Calculated properties

gaseous TaHCp2 | PW6B95-D3(BJ)//ωB97X-D3(BJ) (remark: the singlet is spin-contaminated, so the true gap may be twice this; strong spin-orbit coupling is left out) | ΔE(triplet → singlet): 23.0 kJ mol⁻¹
substitutional N at the O site in a-InGaZnO with In:Ga:Zn = 1:1:2 | DD-PBE0 (remark: a learned potential made the glass; not checked against measurements, and a related check on crystals missed; a single hole may be bound too weakly) | standard deviation over sites of the effective correlation energy U: 0.45 eV